When thorium monotelluride (Pm-3m) is calculated with isotropic Eliashberg theory in PBEsol, the isotropic Eliashberg T_c is 0.0 K.

We ran isotropic Eliashberg theory in PBEsol on TiMoTc2 (Fm-3m) and found that its isotropic Eliashberg T_c is 0.0 K.

We ran isotropic Eliashberg theory in PBEsol on IrTe2 (P-3m1) and found that its isotropic Eliashberg T_c is 3.7 K.

When Zr2ReTc3 (P6_3/mmc) is calculated with isotropic Eliashberg theory in r²SCAN, the isotropic Eliashberg T_c is 11.4 K.

We ran isotropic Eliashberg theory in PBEsol on SrTaN2 (R-3m) and found that its isotropic Eliashberg T_c is 8.5 K.

We ran isotropic Eliashberg theory in PBEsol on La2Cu (C2/m) and found that its isotropic Eliashberg T_c is 4.9 K.

When CuPSe3 (P-31m) is calculated with isotropic Eliashberg theory in PBEsol, the isotropic Eliashberg T_c is 5.8 K.

We ran isotropic Eliashberg theory in r²SCAN on LiNb2Se4 (Pnnm) and found that its isotropic Eliashberg T_c is 9.0 K.

When Pd2AgH2 (P3m1) is calculated with isotropic Eliashberg theory in r²SCAN, the isotropic Eliashberg T_c is 0.5 K.

When MgCuGe (P4/nmm) is calculated with isotropic Eliashberg theory in r²SCAN, the isotropic Eliashberg T_c is 0.0 K.

When palladium diselenide (Pa-3) is calculated with isotropic Eliashberg theory in PBEsol, the isotropic Eliashberg T_c is 7.8 K.

We ran isotropic Eliashberg theory in PBEsol on LiCaCeIr3 (R3m) and found that its isotropic Eliashberg T_c is 1.5 K.

When Rh3SnH (Pm-3m) is calculated with isotropic Eliashberg theory in PBEsol, the isotropic Eliashberg T_c is 0.1 K.

We ran isotropic Eliashberg theory in PBEsol on NaYPt2As2 (P6_3/mmc) and found that its isotropic Eliashberg T_c is 6.1 K.

When Au2TlSb (P-6m2) is calculated with isotropic Eliashberg theory in PBEsol, the isotropic Eliashberg T_c is 0.7 K.

When Au5Cd (R32) is calculated with isotropic Eliashberg theory in PBEsol, the isotropic Eliashberg T_c is 0.0 K.

When L12 hafnium trialuminide is calculated with isotropic Eliashberg theory in PBEsol, the isotropic Eliashberg T_c is 0.1 K.

When PbThTe (I4/mmm) is calculated with isotropic Eliashberg theory in PBEsol, the isotropic Eliashberg T_c is 0.0 K.

In the lab, NbRe (D8_b (sigma, FeCr type), P42/mnm) shows a superconducting temperature of 3.8 K. We ran isotropic Eliashberg theory in PBEsol on NbRe (Pm-3m) and found that its isotropic Eliashberg T_c is 0.0 K.

We ran isotropic Eliashberg theory in PBEsol on ReBe4Si (F-43m) and found that its isotropic Eliashberg T_c is 6.4 K.

We ran isotropic Eliashberg theory in PBEsol on Th3Si4 (P-4m2) and found that its isotropic Eliashberg T_c is 2.1 K.

When ThGe (Fm-3m) is calculated with isotropic Eliashberg theory in PBEsol, the isotropic Eliashberg T_c is 0.0 K.

As measured, Nb3Te (Pm-3n) has a superconducting temperature of 2.5 K (A15). When Nb3Te (Pm-3n) is calculated with isotropic Eliashberg theory in r²SCAN, the isotropic Eliashberg T_c is 3.7 K.

We ran isotropic Eliashberg theory in PBEsol on RuPtIn2Sn2 (R-3m) and found that its isotropic Eliashberg T_c is 2.1 K.

When Ti3Mo2In (P4/mmm) is calculated with isotropic Eliashberg theory in PBEsol, the isotropic Eliashberg T_c is 3.0 K.

We ran isotropic Eliashberg theory in PBEsol on Ac3Pt5 (P-62m) and found that its isotropic Eliashberg T_c is 0.0 K.

We ran isotropic Eliashberg theory in r²SCAN on Zr3NbGa2 (P-3m1) and found that its isotropic Eliashberg T_c is 4.2 K.

We ran isotropic Eliashberg theory in PBEsol on Rh3InPbSe2 (R-3m) and found that its isotropic Eliashberg T_c is 0.0 K.

When MgCu2-type CaAl2 is calculated with isotropic Eliashberg theory in PBEsol, the isotropic Eliashberg T_c is 0.0 K.

When CaHg2 (P6/mmm) is calculated with isotropic Eliashberg theory in PBEsol, the isotropic Eliashberg T_c is 0.4 K.

When Zr3Cd (P4/mmm) is calculated with isotropic Eliashberg theory in PBEsol, the isotropic Eliashberg T_c is 1.7 K.

When LaNi (Cmcm) is calculated with isotropic Eliashberg theory in PBEsol, the isotropic Eliashberg T_c is 1.4 K.